Computed values

slab model of the monoclinic ZrO2 (111) surface (P21/c, free-standing, 8 cation layers), in-plane lattice relaxed, with areas as cut, bare by r²SCAN+rVV10 (remark: not checked against measurements) -> avg. cation Bader charge, cation layer no. 1 from surface, avg. of both faces 2.63 e, avg. cation Bader charge, cation layer no. 2 from surface, avg. of both faces 2.67 e, avg. cation Bader charge, cation layer no. 3 from surface, avg. of both faces 2.67 e, avg. cation Bader charge, cation layer no. 4 from surface, avg. of both faces 2.67 e
Pca2_1 Hf0.5Zr0.5O2 (110) slab in vacuum (5 cation layers), polar axis c, Hf and Zr in alternate planes, bare by r²SCAN+rVV10 (remark: not checked against measurements) -> cation Bader charge averaged over cation layer 1 (layer 1 at the face with the higher vacuum level) 2.57 e, cation Bader charge averaged over cation layer 2 (layer 1 at the face with the higher vacuum level) 2.65 e, cation Bader charge averaged over cation layer 3 (layer 1 at the face with the higher vacuum level) 2.67 e, cation Bader charge averaged over cation layer 4 (layer 1 at the face with the higher vacuum level) 2.66 e, cation Bader charge averaged over cation layer 5 (layer 1 at the face with the higher vacuum level) 2.59 e
isolated TiO2(101) slab of 4 cation layers cleaved from bulk anatase (I41/amd), 2×1 cell, with 1 × (O replaced by 2 F) on each face per 39 Å² cell by r²SCAN+rVV10 (remark: not checked against measurements) -> avg. cation Bader charge, cation layer no. 1 from surface, avg. of both faces 2.35 e, avg. cation Bader charge, cation layer no. 2 from surface, avg. of both faces 2.36 e
a free-standing (100) film of 6 cation layers cut from rutile (P42/mnm) SnO2, at -2% biaxial strain, bare by r²SCAN+rVV10 (remark: not checked against measurements) -> avg. cation Bader charge, cation layer no. 1 from surface, avg. of both faces 2.46 e, avg. cation Bader charge, cation layer no. 2 from surface, avg. of both faces 2.60 e, avg. cation Bader charge, cation layer no. 3 from surface, avg. of both faces 2.60 e
free-standing (001) slab of tetragonal (P42/nmc) HfO2 with 6 cation layers, indexed on a 3.6 × 3.6 × 5.2 Å cell, with 2 HF taken up on each face per 25 Å² cell by r²SCAN+rVV10 (remark: not checked against measurements; it may have no barrier to the lower form; only metastable) -> avg. cation Bader charge, cation layer no. 1 from surface, avg. of both faces 2.67 e, avg. cation Bader charge, cation layer no. 2 from surface, avg. of both faces 2.69 e, avg. cation Bader charge, cation layer no. 3 from surface, avg. of both faces 2.67 e
free-standing θ-Al2O3(100) slab (C2/m) with 8 cation layers, indexed on a 11.8 × 2.9 × 5.6 Å cell, bare by r²SCAN+rVV10 (remark: not checked against measurements) -> avg. cation Bader charge, cation layer no. 1 from surface, avg. of both faces 2.50 e, avg. cation Bader charge, cation layer no. 2 from surface, avg. of both faces 2.51 e, avg. cation Bader charge, cation layer no. 3 from surface, avg. of both faces 2.50 e, avg. cation Bader charge, cation layer no. 4 from surface, avg. of both faces 2.50 e
free-standing wurtzite (P6_3mc) ZnO(10-10) slab with 6 cation layers, 2×1 cell, with 1 × (O replaced by 2 Cl) on each face per 34 Å² cell by r²SCAN+rVV10 (remark: not checked against measurements) -> avg. cation Bader charge, cation layer no. 1 from surface, avg. of both faces 1.24 e, avg. cation Bader charge, cation layer no. 2 from surface, avg. of both faces 1.27 e, avg. cation Bader charge, cation layer no. 3 from surface, avg. of both faces 1.27 e
a free-standing (01-12) film of 8 cation layers cut from α (corundum, R-3c) Ga2O3, indexed on a 5.0 × 5.0 × 13.4 Å cell, with 3 H2O taken up on each face per 27 Å² cell by r²SCAN+rVV10 (remark: not checked against measurements) -> avg. cation Bader charge, cation layer no. 1 from surface, avg. of both faces 1.98 e, avg. cation Bader charge, cation layer no. 2 from surface, avg. of both faces 1.98 e, avg. cation Bader charge, cation layer no. 3 from surface, avg. of both faces 1.98 e, avg. cation Bader charge, cation layer no. 4 from surface, avg. of both faces 1.98 e
free-standing wurtzite (P6_3mc) AlN(11-20) slab with 3 cation layers, bare by r²SCAN+rVV10 (remark: not checked against measurements) -> avg. cation Bader charge, cation layer no. 1 from surface, avg. of both faces 2.34 e, avg. cation Bader charge, cation layer no. 2 from surface, avg. of both faces 2.42 e
free-standing (110) film of 16 cation layers cut from zinc blende (F-43m) GaN, indexed on a 4.5 × 4.5 × 4.5 Å cell, bare by r²SCAN+rVV10 (remark: not checked against measurements) -> avg. cation Bader charge, cation layer no. 1 from surface, avg. of both faces 1.52 e, avg. cation Bader charge, cation layer no. 2 from surface, avg. of both faces 1.60 e, avg. cation Bader charge, cation layer no. 3 from surface, avg. of both faces 1.60 e, avg. cation Bader charge, cation layer no. 4 from surface, avg. of both faces 1.61 e, avg. cation Bader charge, cation layer no. 5 from surface, avg. of both faces 1.61 e, avg. cation Bader charge, cation layer no. 6 from surface, avg. of both faces 1.61 e
freestanding (100)-oriented rutile GeO2 (P42/mnm) film 8 cation layers thick, bare by r²SCAN+rVV10 (remark: not checked against measurements) -> avg. cation Bader charge, cation layer no. 1 from surface, avg. of both faces 2.45 e, avg. cation Bader charge, cation layer no. 2 from surface, avg. of both faces 2.58 e, avg. cation Bader charge, cation layer no. 3 from surface, avg. of both faces 2.59 e, avg. cation Bader charge, cation layer no. 4 from surface, avg. of both faces 2.59 e